Task: estimate the PBEsol on r²SCAN+rVV10 geometries result for a ferroelectric Pca2_1 Hf<sub>0.5</sub>Zr<sub>0.5</sub>O<sub>2</sub>(001) film sandwiched between Ti-terminated TiN(111) electrodes under short-circuit conditions (8 cation planes thick, ordered alloy, rock-salt TiN strained to fit the film, abrupt single-domain model, polarization counted from cubic fluorite, with 1/2 O removed for each outermost cation at its top interface, at the top electrode) (remark: the same calculation in r2SCAN+rVV10 missed its lab check; includes any change in the interface's bonding).
Answer: change in the electron barrier on polarization switching (pointing away from the electrode minus toward it) 0.34 eV

Task: estimate the r²SCAN+rVV10 result for a P4mm BaTiO<sub>3</sub>(001) ferroelectric capacitor with SrO-terminated SrMoO<sub>3</sub>(001) top and bottom electrodes in short circuit (17 cation planes with TiO<sub>2</sub> outermost, SrMoO<sub>3</sub> (Pm-3m perovskite) strained to the film's in-plane cell, sharp-interface monodomain model) (remark: not checked against measurements).
Answer: lower principal strain of the electrode to fit the film (positive if tensile) -0.4 % and higher principal strain of the electrode to fit the film (positive if tensile) -0.4 %

Q: What does transition-state theory on optB88-vdW//r²SCAN+rVV10 (no better than guessing on published processes) give for the initial uptake of tricarbonyl(trimethylenemethane)ruthenium after the inhibitor acetylacetone (enol) (100 Pa; a full layer wherever it stays) on bare TiN(100) against amorphous SiO<sub>2</sub> terminated by 4.1 OH per nm² (precursor pressure of 10 Pa) (remark: r2SCAN+rVV10 missed its lab check on sticking probabilities; first steps on ideal surfaces, not a film's selectivity; one patch of a glass that a learned potential made; the reference surface relaxed to a lower form; the slab has a lower form; this approach missed its lab check on selectivity; uptake on TiN(100) may be too low)?
A: The log10 of the uptake rate on TiN(100) over that on SiO2 (150 °C) is -35.4.

Task: estimate the rev-vdW-DF2 result for CNH adsorbed on Al/Sc-terminated Al3Sc(111).
Answer: shortest bond from adsorbate C to surface Al 1.95 Å, shortest bond from adsorbate C to surface Sc 2.35 Å, shortest bond from adsorbate N to surface Al 2.05 Å, shortest bond from adsorbate N to surface Sc 2.32 Å, C-N bond length within the adsorbate 1.52 Å and N-H bond length within the adsorbate 1.03 Å